{"formula": "the reaction SiH2I2* → SiH2I* + I* on Si-terminated tetragonal WSi2(112) precovered with 14.5 Si per nm²", "case": "1.24 nm² cell", "xc": "RPBE//rev-vdW-DF2", "remark": "the barrier may be far too high, as the path may not begin at the reactant's lowest pose; the search may have missed a lower arrangement of the layer", "energy of the transition state relative to the gas-phase reactant [eV]": 0.38, "energy of the transition state less that on the clean surface, both relative to the gas [eV]": -0.13}
{"formula": "the reaction Pt(CH3)3(Cp)* → Pt(CH2)(CH3)2(Cp)* + H* on Si-terminated PtSi(011) (axes b < a < c) precovered with 17.7 Pt per nm²", "case": "1.58 nm² cell", "xc": "optB88-vdW//rev-vdW-DF2", "remark": "the same calculation in rev-vdW-DF2 missed its lab check on clean surfaces' barriers; the barrier may be far too high, as the path may not begin at the reactant's lowest pose", "energy of the transition state relative to the gas-phase reactant [eV]": -1.26}
{"formula": "reaction CoCp2* → Co(cyclo[CCHCHCHCH])(Cp)* + H* on Co/Si-terminated CoSi(100) precovered with 1.9 (Cp) per nm²", "case": "supercell area of 1.56 nm²", "xc": "r²SCAN+rVV10//rev-vdW-DF2", "remark": "the same calculation in rev-vdW-DF2 missed its lab check on clean surfaces' barriers; any barrier to entering the layer is left out; the slab's lower magnetic state isn't used", "energy of the transition state relative to the gas-phase reactant [eV]": -1.20}
{"formula": "N2H4(a) → NH2NH(a) + H(a) on Ir(211) precovered with 1.6 hexafluoroacetylacetonato ligands/nm²", "case": "1.82 nm² cell, hfac: hexafluoroacetylacetonate", "xc": "optB88-vdW//rev-vdW-DF2", "remark": "the same calculation in rev-vdW-DF2 missed its lab check on clean surfaces' barriers; any barrier to entering the layer is left out", "energy of the transition state relative to the gas-phase reactant [eV]": -1.62}
{"formula": "surface reaction MoO2I2_ads → MoO2I_ads + I_ads on single-crystal Mo(111)", "xc": "RPBE//rev-vdW-DF2", "remark": "it probably has a faster way to split", "energy of the transition state relative to the gas-phase reactant [eV]": -4.77}
{"formula": "the reaction HI* → H* + I* on Ru(0001) precovered with 9.8 CO per nm²", "case": "1.02 nm² cell", "xc": "rev-vdW-DF2", "remark": "this method missed its lab check on clean surfaces' barriers; any barrier to entering the layer is left out; the saddle is mainly another motion than the bond's breaking", "energy of the transition state relative to the gas-phase reactant [eV]": -0.59}
{"formula": "SiCl4* scission to SiCl3* + Cl* on Si-terminated CoSi2 (111) precovered by 9.0 Cl nm⁻²", "case": "supercell area of 1.12 nm²", "xc": "RPBE//rev-vdW-DF2", "remark": "the barrier may be too high, as the path starts above the reactants' lowest state; the saddle has no imaginary mode on a rigid slab; the surface itself rearranges; the layer rearranges into a higher form than its reference, and a lower one may exist; may include a further rebuilding of the surface; the saddle is mainly another motion than the bond's breaking", "energy of the transition state relative to the gas-phase reactant [eV]": 4.49, "energy of the transition state less that on the clean surface, both relative to the gas [eV]": 2.87}
{"formula": "SiI2* → SiI* + I* on Si-terminated NbSi2(10-12) with 15.6 Si/nm² preadsorbed", "case": "supercell area of 1.53 nm²", "xc": "r²SCAN+rVV10//rev-vdW-DF2", "remark": "the same calculation in rev-vdW-DF2 missed its lab check on clean surfaces' barriers; the layer has a lower arrangement that the search missed; the surface itself rearranges; the layer is metastable", "energy of the transition state relative to the gas-phase reactant [eV]": -2.78}
{"formula": "reaction SiO* → O* + Si* on Si-terminated Mo3Si(110) precovered with 17.7 Si per nm²", "case": "supercell area of 1.35 nm²", "xc": "optB88-vdW//rev-vdW-DF2", "remark": "the same calculation in rev-vdW-DF2 missed its lab check on clean surfaces' barriers; the barrier may be too high, as the path starts above the reactants' lowest state; the search may have missed a lower arrangement of the layer", "energy of the transition state relative to the gas-phase reactant [eV]": -1.76, "energy of the transition state less that on the clean surface, both relative to the gas [eV]": 0.05}
{"formula": "reaction Cu(hfac)(cod)* → Cu(cyclo[CH2CH2CHCHCH2CHCHCH])(hfac)* + H* on Al-terminated θ-CuAl2(001) precovered with 21.9 Cu per nm²", "case": "1.83 nm² cell, cod: 1,5-cyclooctadiene, hfac: hexafluoroacetylacetonate", "xc": "optB88-vdW//rev-vdW-DF2", "remark": "the same calculation in rev-vdW-DF2 missed its lab check on clean surfaces' barriers; the barrier may be far too high, as the path may not begin at the reactant's lowest pose; counts from the reactant's rearranged layer; the top may be too high, as its layer is in a higher form than the reactant's; the layer is metastable", "energy of the transition state relative to the gas-phase reactant [eV]": -1.14}
{"formula": "ligand dissociation Al(acac)(CH3)2* → Al(acac)(CH3)* + CH3* on the Cu(111) surface", "case": "acac: acetylacetonate", "xc": "RPBE//rev-vdW-DF2", "energy of the transition state relative to the gas-phase reactant [eV]": 1.55}
{"formula": "reaction Ni(iPr-dad)2* → Ni(CH3CH(CH3)NCHCHNC(CH3)CH3)(iPr-dad)* + H* on Al/Ni-terminated NiAl(110) precovered with 1.8 CH3CH(CH2)CH3 per nm²", "case": "1.64 nm² cell, iPr-dad: 1,4-diisopropyl-1,4-diazabutadiene", "xc": "RPBE//rev-vdW-DF2", "remark": "any barrier to entering the layer is left out", "energy of the transition state relative to the gas-phase reactant [eV]": 2.11}
{"formula": "HCOOH* → HCOO* + H* on Rh(211) precovered with 5.6 Cl/nm²", "case": "supercell area of 1.07 nm²", "xc": "rev-vdW-DF2", "remark": "this method missed its lab check on clean surfaces' barriers; any barrier to entering the layer is left out", "energy of the transition state relative to the gas-phase reactant [eV]": -0.01}
{"formula": "reaction Si2Cl6* → 2 SiCl3* on Ni-terminated δ-Ni2Si(100) (axes b < a < c) precovered with 13.4 Si per nm²", "case": "supercell area of 1.05 nm²", "xc": "RPBE//rev-vdW-DF2", "remark": "a lower path, on which other bonds change too, may exist; only an estimate, as no saddle converged", "energy of the transition state relative to the gas-phase reactant [eV]": 1.92}
{"formula": "reaction Ti(N(CH3)2)2Cl2* → Ti(CH3NCH2)(N(CH3)2)Cl2* + H* on Si-terminated C54-TiSi2(111) precovered with 7.3 CH3 per nm²", "case": "supercell area of 1.36 nm²", "xc": "optB88-vdW//rev-vdW-DF2", "remark": "the same calculation in rev-vdW-DF2 missed its lab check on clean surfaces' barriers; the layer has a lower arrangement that the search missed; the surface itself rearranges; counts from the reactant's rearranged layer; may include a further rebuilding of the surface", "energy of the transition state relative to the gas-phase reactant [eV]": 0.92}
{"formula": "the reaction SiCl4* → SiCl3* + Cl* on Si-terminated MnP-type RhSi(011) (axes b < a < c) precovered with 20.2 Rh per nm²", "case": "1.58 nm² cell", "xc": "RPBE//rev-vdW-DF2", "remark": "the saddle is mainly another motion than the bond's breaking", "energy of the transition state relative to the gas-phase reactant [eV]": 0.67}
{"formula": "elementary step SiH3Cl* → SiH2Cl* + H* on the Si termination of TaSi2(10-12) at 9.2 nm⁻² Cl precoverage", "case": "supercell area of 1.53 nm²", "xc": "RPBE//rev-vdW-DF2", "remark": "the layer has a lower arrangement that the search missed; the barrier may be too high, as the path starts above the reactants' lowest state; the surface itself rearranges; counts from the reactant's rearranged layer; the top may be too high, as its layer is in a higher form than the reactant's; may include a further rebuilding of the surface; the layer is metastable", "energy of the transition state relative to the gas-phase reactant [eV]": 2.66}
{"formula": "the reaction MoOCl4* → MoCl4* + O* on Si-terminated tetragonal MoSi2(112) precovered with 19.4 Mo per nm²", "case": "1.24 nm² cell", "xc": "optB88-vdW//rev-vdW-DF2", "remark": "the same calculation in rev-vdW-DF2 missed its lab check on clean surfaces' barriers; the barrier may be far too high, as the path may not begin at the reactant's lowest pose", "energy of the transition state relative to the gas-phase reactant [eV]": -7.08}
{"formula": "reaction Ni(CH2CHCH2)(Cp)* → Ni(CH2CHCH)(Cp)* + H* on Si-terminated NiSi2(111) precovered with 5.2 I per nm²", "case": "supercell area of 1.15 nm²", "xc": "r²SCAN+rVV10//rev-vdW-DF2", "remark": "the same calculation in rev-vdW-DF2 missed its lab check on clean surfaces' barriers; the barrier may be too high, as the path starts above the reactants' lowest state; the barrier may be too low, as DFT didn't follow the whole path; any barrier to entering the layer is left out", "energy of the transition state relative to the gas-phase reactant [eV]": -0.36}
{"formula": "hydrogen transfer from adsorbed CH3CH2CH2CH3 to the Si-terminated TiSi(210) surface (b < c < a setting) to form adsorbed CH3CH2CH2CH2", "xc": "RPBE//rev-vdW-DF2", "energy of the transition state relative to the gas-phase reactant [eV]": 1.65}
{"formula": "reaction Ni(iPr-dad)2* → Ni(CH3CH(CH3)NCHCHNC(CH3)CH3)(iPr-dad)* + H* on Ni/Si-terminated NiSi(111) precovered with 0.6 iPr-dad per nm²", "case": "1.54 nm² cell, iPr-dad: 1,4-diisopropyl-1,4-diazabutadiene", "xc": "optB88-vdW//rev-vdW-DF2", "remark": "the same calculation in rev-vdW-DF2 missed its lab check on clean surfaces' barriers; any barrier to entering the layer is left out", "energy of the transition state relative to the gas-phase reactant [eV]": -0.56}